DFT results

According to DFT-PBEsol, Na2HgO2 (I4/mmm, #139) (-3% biaxial strain in the (001) plane) has a calculated band gap of 1.60 eV.